DFT results

Q: What does PBEsol give for the 2H Cu<sub>3</sub>Al martensite(100) surface (6.3-Å-thick slab)?
A: The work function is 4.84 eV.

Q: What does PBE+D3(BJ) give for a nanosheet of HfTaSe<sub>4</sub> in C2/m (number of layers: 1)?
A: The work function is 4.76 eV.

Q: What does r2SCAN give for the η-AuSn<sub>4</sub>(110) surface in Ccce (5.7-Å-thick slab)?
A: The work function is 4.39 eV.

Q: What does r2SCAN give for the (100) surface of LiTiO2 in I41/amd (6.1 Å film)?
A: The work function is 2.15 eV.

Q: What does PBEsol give for the (110) surface of MnFe2Ni3 in Pmmm (6.1 Å film)?
A: The work function is 4.89 eV.

Task: estimate the PBEsol result for the (110) surface of Au2CuSn in P4mm (10.1 Å film).
Answer: work function 4.75 eV

Task: estimate the PBE result for the CdCuSe<sub>2</sub>(11-20) surface in R3m (8.0-Å-thick slab).
Answer: work function 5.45 eV

Q: What does PBEsol give for a film, in (100) orientation, of RuNi (parent-cubic {111} orientation, with a thickness of about 8 Å)?
A: The work function is 5.14 eV.

Q: What does LDA give for the (110) surface of MoCu2Al in P4/mmm (7.9 Å film)?
A: The work function is 4.74 eV.

Task: estimate the PBEsol result for the PdSeS(010) surface in Pca2<sub>1</sub> (5.7-Å-thick slab).
Answer: work function 4.80 eV

Q: What does PBEsol give for the (10-10) surface of Zr2NbN3 in P-3m1 (5.5 Å film)?
A: The work function is 3.77 eV.

Q: What does r2SCAN give for the (11-20) surface of BiCu in P63/mmc (8.8 Å film)?
A: The work function is 4.22 eV.